| Compound | System | Method | Remark | Result |
|---|---|---|---|---|
| α-cristobalite SiO2(101) with 4.9 single silanols per nm² | etch step (*O)SiF3 + HCl(g) + NH3(g) → *OH + NH3(g) + SiClF3(g) (HCl breaking the last Si-O back bond, with NH3 as the proton's relay; once the site has reacted with 2 HF), 1.63 nm² cell | r2SCAN+rVV10 | not checked against measurements; a proton is already shared or passed in the adsorbed state | co-adsorption energy of both molecules before reaction (negative if bound) -2.05 eV |
| amorphous Si2N2O with surface concentrations [NH2] = 1.7 nm⁻², [OH] = 3.4 nm⁻² and [NH] = 3.4 nm⁻² | etch step (*N)(*O)2Si(NH2) + HF(g) + H2O(g) → (*N)(*O)2SiF + H2O(g) + NH3(g) (HF replacing NH2, with H2O as the proton's relay), fourfold-coordinated Si, initially 1.63/1.64 Å from its O neighbors and 1.71/1.72 Å from its N neighbors, 1.71 Å bond dissociates, 1.18 nm² simulation cell | rev-vdW-DF2//r2SCAN+rVV10 | not checked against measurements; one patch of a glass that a learned potential made; one site of one small amorphous model; the surface is metastable, as it has a lower form | co-adsorption energy of both molecules before reaction (negative if bound) -1.64 eV |
| dimerized Ge(100)-(2×1) with one OH at the same end of every dimer in the row and one H at the opposite end | etch step (*Ge)2(*GeH)Ge(OH) + HF(g) + HF(g) → (*Ge)2GeF(OH) + *GeH2 + HF(g) (HF breaking the Ge-Ge dimer bond, with a second HF as the proton's relay), at the Ge initially bonded to O at 1.80 Å and to Ge at 2.44, 2.45 and 2.51 Å, breaking its 2.51 Å bond, 1.28 nm² cell | rev-vdW-DF2//r2SCAN+rVV10 | not checked against measurements | co-adsorption energy of both molecules before reaction (negative if bound) -1.63 eV; reaction energy (from the separated reactants to the separated products) -0.46 eV; reaction energy (from the separated reactants to the adsorbed products, before desorption) -0.85 eV; desorption energy of the gaseous product 0.39 eV |
| β-Si3N4(0001) with 6.0 × 10^14 cm⁻² NH2 and 6.0 × 10^14 cm⁻² NH | etch step (*N)2(*NH)Si(NH2) + HCl(g) + H2O(g) → (*N)2(*NH)SiCl + H2O(g) + NH3(g) (HCl replacing NH2, with H2O as the proton's relay), 1.50 nm² slab cell | r2SCAN+rVV10 | not checked against measurements; a proton is already shared or passed in the adsorbed state | co-adsorption energy of both molecules before reaction (negative if bound) -1.77 eV |
| (0001) face of AlN with 0.75 F per topmost Al atom | etch step *AlF2 + *N + HF(g) + H2O(g) → *AlF2-F + *N-H + H2O(g) (HF splitting its H-F bond over AlF2 and N, with H2O as the proton's relay), A_cell = 1.00 nm² | r2SCAN+rVV10 | not checked against measurements; the polar slab has an unscreened field | co-adsorption energy of both molecules before reaction (negative if bound) -4.33 eV |
| Si0.5Ge0.5(100), with OH on each dimer's Si and H on its Ge, on alternate sides of the row | etch step (*Ge)(*GeH)(*Si)Si(OH) + HF(g) + HF(g) → (*Ge)(*Si)SiF(OH) + *GeH2 + HF(g) (HF breaking the Si-Ge dimer bond, with a second HF as the proton's relay), at the Si that starts bonded to O at 1.66, Si at 2.36, Ge at 2.40 and Ge at 2.46 Å, whose 2.46 Å bond breaks, 1.22 nm² cell | HSE06-D3(BJ)//r2SCAN+rVV10 with a ωB97M-V cluster correction | not checked against measurements; one random arrangement of the alloy | co-adsorption energy of both molecules before reaction (negative if bound) -1.31 eV |
| (111)-oriented Si with 100% of its top-layer atoms carrying one OH apiece | etch step (*Si)3Si(OH) + HF(g) + H2O(g) → (*Si)3SiF + H2O(g) + H2O(g) (HF replacing OH, with H2O as the proton's relay), A_cell = 1.15 nm² | rev-vdW-DF2//r2SCAN+rVV10 | not checked against measurements | co-adsorption energy of both molecules before reaction (negative if bound) -1.71 eV; reaction energy (from the separated reactants to the separated products) -0.28 eV; reaction energy (from the separated reactants to the adsorbed products, before desorption) -1.44 eV; desorption energy of both gaseous products 1.15 eV |